1. CoIr2Ni [No. 119]: AM05 (remark: doubtful: it includes the strain energy of another functional's geometry) formation energy from the elements 0.00 eV atom⁻¹
2. ZrMnCoPb [F-43m]: DFT-r2SCAN (remark: not the ground state; doubtful: the cells may be in different spin or electronic states, so their differences needn't come from the stated change) formation energy from the elements 0.04 eV atom⁻¹
3. MnRh [Pm-3m]: DFT-PBEsol formation energy from the elements -0.08 eV atom⁻¹
4. AsMo [No. 109]: vdW-DF3-opt1 (remark: doubtful: it includes the strain energy of another functional's geometry) formation energy from the elements -0.19 eV atom⁻¹
5. MoPt4W [No. 59], 2/2 superlattice: WC (remark: doubtful: it includes the strain energy of another functional's geometry) formation energy from the elements -0.38 eV atom⁻¹
6. CoFeMn [No. 65], 1/1 superlattice: PET-OMat-S (machine-learned potential) formation energy from the elements 0.04 eV atom⁻¹
7. PtNi3 [P63/mmc]: DFT-PBEsol formation energy from the elements -0.04 eV atom⁻¹
8. AlV4W [No. 216]: DFT-r2SCAN formation energy from the elements 0.01 eV atom⁻¹
9. AgCoCu4Ta2 [No. 25], 1/1 superlattice: DFT-PBEsol formation energy from the elements 0.12 eV atom⁻¹
10. Ge5Pb2Si5 [No. 6], 1/1 superlattice: DFT-PBEsol formation energy from the elements 0.18 eV atom⁻¹
11. Hg5ZnSeSTe4 [P3m1], 2 + 2 superlattice: DFT (LDA) (remark: doubtful: it includes the strain energy of another functional's geometry) formation energy from the elements -0.18 eV atom⁻¹
12. Mn2Fe4SiGe [P4/mmm], 2 + 2 superlattice: DFT-PBEsol formation energy from the elements -0.22 eV atom⁻¹
13. Hf2NbSi2Ta [No. 28], 2/2 superlattice: PET-MAD-S 1.6 (machine-learned potential) formation energy from the elements -0.71 eV atom⁻¹
14. HfInN2 [No. 123], 3/3 superlattice: DFT-HSE06 (remark: doubtful: it includes the strain energy of another functional's geometry) formation energy from the elements -0.69 eV atom⁻¹
15. GePbPt4Y2 [No. 164], 1/1 superlattice: optB88-vdW (remark: doubtful: it includes the strain energy of another functional's geometry) formation energy from the elements -0.87 eV atom⁻¹
16. Ag2Cd2LaP4Sc [No. 156], 1/1 superlattice: WC (remark: doubtful: it includes the strain energy of another functional's geometry) formation energy from the elements -0.62 eV atom⁻¹